| formula | space group | theory | remark | magnetization M [Bohr magnetons per atom] | lab value |
|---|---|---|---|---|---|
| TiNi₁₅Al₄ | P4/mmm | DFT (r2SCAN) | the magnetic order is undecided | 0.2 | - |
| Sr₂Ga₂O₅ | Pbca | DFT (r2SCAN) | - | 0.0 | - |
| Mo2Ga | P-3m1 | DFT (r2SCAN) | - | 0.0 | - |
| chalcopyrite CdSnAs₂ | I-42d | r2SCAN+rVV10 | - | 0.0 | - |
| Rh₆TlSb₄ | P-6m2 | DFT (r2SCAN) | - | 0.0 | - |
| Tc₄FeGe₃ | P-31m | DFT (r2SCAN) | - | 0.0 | - |
| Ag₁₆In₇SbB₈S₃₂ | I-4 | HSEsol | - | 0.0 | - |
| Ga₈Ge₃SbBr₃₂ | C2/m | rev-vdW-DF2 | the magnetic order is undecided | 0.0 | - |
| LiMg3Rh2 | P-3m1 | DFT (r2SCAN) | - | 0.0 | - |
| orthorhombic Ba₂SiO₄ | Pnma | DFT (r2SCAN) | - | 0.0 | - |
| FeAlO₃ | R-3 | hybrid DFT (HSE06) | - | 0.0 | FeAlO3 (orthorhombic, Pna21): saturation moment per atom 0.08 μB (powder, approximate, spontaneous magnetization per Fe) |
| BeSe | P63/mmc | HSEsol | - | 0.0 | - |
| Nb₂Mo | I4/mmm | DFT (r2SCAN) | - | 0.0 | - |
| Al₂Te₃ | Cc | r2SCAN+rVV10 | - | 0.0 | - |
| OsSbS | P2₁/c | r2SCAN+rVV10 | - | 0.0 | - |
| SrLaH₅ | I4₁md | DFT (r2SCAN) | - | 0.0 | - |
| TaPt2 | Cmcm | DFT (r2SCAN) | - | 0.0 | - |
| CuMg₂InS₄ | I-42m | DFT (r2SCAN) | - | 0.0 | - |
| Cs₂HfO₃ | Cmc2₁ | DFT (r2SCAN) | - | 0.0 | - |
| MgWO₄ | C2/m | DFT (r2SCAN) | - | 0.0 | - |
| ZrTiB₂ | Amm2 | DFT (r2SCAN) | the magnetic order is undecided | 0.1 | - |
| Ni₂₁Ga₂B₆ | Fm-3m | DFT (r2SCAN) | - | 0.1 | - |
| chalcopyrite ZnGeAs2 | I-42d | hybrid DFT (HSE06) | - | 0.0 | - |
| YGa₂ | P6/mmm | DFT-PBEsol | - | 0.0 | - |